When SnSi2C3 (I-4m2) (+2.4% biaxial strain in the (001) plane) is calculated with GGA-PBEsol, the harmonic average of the effective mass of holes over crystal directions is 0.429 mₑ, the strain energy Es is 13.87 meV per atom and the mean in-plane stress (negative in compression) is 7.573 GPa.
When InSc2N3 (P-3m1) is calculated with WC, the harmonic average of the effective mass of holes over crystal directions is 0.405 mₑ.
We ran GLLB-SC on PbZrO2Se (P4mm) (+1% biaxial strain in the (100) plane) (remark: doubtful) and found that its harmonic average of the effective mass of holes over crystal directions is 0.785 mₑ.
When GaAlO3 (R3c) (+3.6% biaxial strain in the (0001) plane) is calculated with GGA-PBE, the harmonic average of the effective mass of holes over crystal directions is 1.606 mₑ, the strain energy Es is 35.44 meV per atom and the mean in-plane stress (negative in compression) is 16.01 GPa.
We ran GGA-PBEsol on In7AlP7As (Pm) (+1% biaxial strain in the (001) plane) and found that its harmonic average of the effective mass of holes over crystal directions is 0.138 mₑ, its strain energy Es is 2.120 meV per atom and its mean in-plane stress (negative in compression) is 1.363 GPa.
When SnHfO4 (Pmma) (-4.5% biaxial strain in the (100) plane, other dimensions held) is calculated with GGA-PBEsol, the harmonic average of the effective mass of holes over crystal directions is 3.521 mₑ, the strain energy Es is 75.50 meV per atom and the mean in-plane stress (negative in compression) is -14.35 GPa.
We ran GGA-PBEsol on a free-standing 2D crystal of GaSe (gallium(II) selenide) (+1.5% uniaxial strain along a shortest lattice vector) and found that its harmonic average of the effective mass of holes over crystal directions is 2.906 mₑ, its strain energy Es is 1.325 meV per atom and its uniaxial stress as force per unit width (positive for tension) is 1.018 N/m.
When Sc2Ge2O5 (P-3m1) is calculated with GGA-PBE (remark: doubtful), the harmonic average of the effective mass of holes over crystal directions is 1.877 mₑ.
We ran r²SCAN on Al2InN3 (Cmc21) (remark: doubtful) and found that its harmonic average of the effective mass of holes over crystal directions is 0.769 mₑ.
We ran GGA-PBE on ordered Zr0.25Ti0.75O2 (P-4m2) (remark: doubtful) and found that its harmonic average of the effective mass of holes over crystal directions is 2.634 mₑ.
When Ba2ScNbO6 (P4/mmm) is calculated with rSCAN (remark: doubtful), the harmonic average of the effective mass of holes over crystal directions is 1.669 mₑ.
When CdHgZn2S4 (P3m1) (P3m1 order with 30% unlike pairs) is calculated with GGA-PBEsol, the harmonic average of the effective mass of holes over crystal directions is 0.445 mₑ and the total energy minus that of the P3m1 configuration in which 20% of pairs are unlike is 0.744 meV per atom.